1. Th3SiS8 (I-42m): r2SCAN+rVV10 net magnetization 0.00 μB/atom
2. Ca4MgTe2S3 (R-3m): r2SCAN+rVV10 net magnetization 0.00 μB/atom
3. Pb2TiO2F4 (Aea2): r²SCAN net magnetization 0.00 μB/atom
4. CsTaTeO6 (Imma): HSE06 net magnetization 0.00 μB/atom
5. Si33C31 (P-43m): r²SCAN net magnetization 0.00 μB/atom
6. TlPd3O4 (Fm-3m): r²SCAN net magnetization 0.00 μB/atom
7. SnGe2Si (C2/c): r²SCAN net magnetization 0.00 μB/atom
8. TbAlSi2 (P-3m1): r²SCAN (remark: 4f moments left out) net magnetization 0.00 μB/atom
9. Ag2HgGeS4 (I-42m): r²SCAN net magnetization 0.00 μB/atom
10. La3CoSi3I (R3m): r²SCAN net magnetization 0.00 μB/atom
11. Al3BC (P3m1): r²SCAN net magnetization 0.00 μB/atom
12. Ir9HgSn8Bi2 (R-3m): r²SCAN net magnetization 0.00 μB/atom
13. BaThNb4Si4C2 (P4/mmm): r²SCAN net magnetization 0.00 μB/atom
14. Re3Al2Si4 (C2/m): PBEsol net magnetization 0.00 μB/atom
15. Rb2As2P (Fmmm): r2SCAN+rVV10 net magnetization 0.00 μB/atom
16. Hf6TiN8 (P6_3mc): r²SCAN net magnetization 0.00 μB/atom
17. La4CoNi3Al4 (Pmc2_1): r2SCAN+rVV10 net magnetization 0.00 μB/atom
18. Ca5Si4B30 (Cmmm): r²SCAN net magnetization 0.00 μB/atom
19. Y5IrSn3 (P63/mcm): r²SCAN (remark: the magnetic order is undecided) net magnetization 0.01 μB/atom
20. TlGa11As12 (P3m1): r²SCAN net magnetization 0.00 μB/atom
21. Cd3Si2I6F8 (P-3): r²SCAN net magnetization 0.00 μB/atom
22. Na3C26(BH4)2 (P3): r2SCAN+rVV10 net magnetization 0.00 μB/atom
23. Zr2GeSeS4 (P2_1/m): r²SCAN net magnetization 0.00 μB/atom
24. Rh2In2Sb (P2_1/m): r²SCAN net magnetization 0.00 μB/atom
25. Hf(BH4)2F2 (Fmm2): r2SCAN+rVV10 net magnetization 0.00 μB/atom
26. Ag2AlBSe4 (I-4): r2SCANh net magnetization 0.00 μB/atom
27. Ag2Hg2PdF18 (P-3): r2SCAN+rVV10 net magnetization 0.00 μB/atom
28. Al16Hf6GeSiO40 (Pmm2): r2SCAN0 net magnetization 0.00 μB/atom
29. Cr3Nb9S16 (P2_1): r²SCAN (remark: the magnetic order is undecided) net magnetization 0.00 μB/atom
30. CaLa3Ga4 (Pmmn): PBEsol net magnetization 0.00 μB/atom
31. AlTiSbO6 (P4_2nm): r²SCAN net magnetization 0.00 μB/atom
32. LiZn4AuSi4F30 (P-1): r2SCAN+rVV10 net magnetization 0.00 μB/atom